First-principles data

Within HSE06 + transition-state theory with r2SCAN prefactors, H interstitial in 1:1:1 (In:Sn:Zn) amorphous In-Sn-Zn oxide (model 3 (150 atoms/cell)) (remark: a learned potential made the glass; the activation energy is too high, to judge by measurements on In-Ga-Zn oxides) is found to have a log₁₀(D / cm² s⁻¹) at 300 °C for EF = E_CBM, including trapping at q = -1 of -11.9.

interstitial H in amorphous In-Si-O with an In/Si atomic ratio of 14/1 (model 4 (152 atoms/cell)) was studied in HSE06 (relaxed in HSE06) + transition-state theory with r2SCAN prefactors (remark: a learned potential made the glass; the activation energy is too high, to judge by measurements on In-Ga-Zn oxides), where its log10(D [cm²/s]) (q = +1, T = 100 °C) equals -15.2, its log10(D [cm²/s]) (q = +1, T = 200 °C) equals -12.3, its log10(D [cm²/s]) (q = +1, T = 300 °C) equals -10.4 and its log10(D [cm²/s]) (q = +1, T = 400 °C) equals -9.1.

Within HISS + transition-state theory with r2SCAN prefactors, H interstitial in 4:1:1 (In:Sn:Zn) amorphous In-Sn-Zn oxide (model 5 (150 atoms/cell)) (remark: a learned potential made the glass; the activation energy is too high, to judge by measurements on In-Ga-Zn oxides) is found to have a log10(D [cm²/s]) (q = +1, T = 100 °C) of -18.8, a log10(D [cm²/s]) (q = +1, T = 200 °C) of -15.0, a log10(D [cm²/s]) (q = +1, T = 300 °C) of -12.6 and a log10(D [cm²/s]) (q = +1, T = 400 °C) of -10.9.

Within HISS + transition-state theory with r2SCAN prefactors, interstitial H in amorphous Ga-Zn-O with an Ga/Zn atomic ratio of 1/2 (model 5 (156 atoms/cell)) (remark: a learned potential made the glass; the activation energy is too high, to judge by measurements) is found to have a log₁₀(D / cm² s⁻¹) at 100 °C for EF = E_CBM, including trapping at q = -1 of -26.9, a log₁₀(D / cm² s⁻¹) at 200 °C for EF = E_CBM, including trapping at q = -1 of -21.8, a log₁₀(D / cm² s⁻¹) at 300 °C for EF = E_CBM, including trapping at q = -1 of -18.4 and a log₁₀(D / cm² s⁻¹) at 400 °C for EF = E_CBM, including trapping at q = -1 of -16.0.

interstitial H in amorphous In-W oxide (In:W = 5:1) (165-atom sample no. 6) was studied in HISS + transition-state theory with r2SCAN prefactors (remark: a learned potential made the glass; the activation energy is too high, to judge by measurements on In-Ga-Zn oxides), where its log₁₀(D / cm² s⁻¹) at 200 °C for EF = E_CBM, including trapping at q = -1 equals -18.0 and its log₁₀(D / cm² s⁻¹) at 400 °C for EF = E_CBM, including trapping at q = -1 equals -12.6.

Within HISS + transition-state theory with r2SCAN prefactors, V_O in amorphous In-Ga-Zn-O (In:Ga:Zn = 1:1:2 at. ratio) (model 4 (162 atoms/cell)) (remark: a learned potential made the glass; not checked against measurements; corrected for the glass's own relaxation) is found to have a log10(D [cm²/s]) (q = +2, T = 100 °C) of -18.0, a log10(D [cm²/s]) (q = +2, T = 200 °C) of -14.6, a log10(D [cm²/s]) (q = +2, T = 300 °C) of -12.5 and a log10(D [cm²/s]) (q = +2, T = 400 °C) of -11.0.

interstitial H in amorphous In-Ga-O with an In/Ga atomic ratio of 1/2 (model 1 (180 atoms/cell)) was studied in HISS + transition-state theory with r2SCAN prefactors (remark: a learned potential made the glass; the activation energy is too high, to judge by measurements), where its log₁₀(D / cm² s⁻¹) at 100 °C for EF = E_CBM, including trapping at q = -1 equals -21.0, its log₁₀(D / cm² s⁻¹) at 200 °C for EF = E_CBM, including trapping at q = -1 equals -16.9, its log₁₀(D / cm² s⁻¹) at 300 °C for EF = E_CBM, including trapping at q = -1 equals -14.2 and its log₁₀(D / cm² s⁻¹) at 400 °C for EF = E_CBM, including trapping at q = -1 equals -12.4.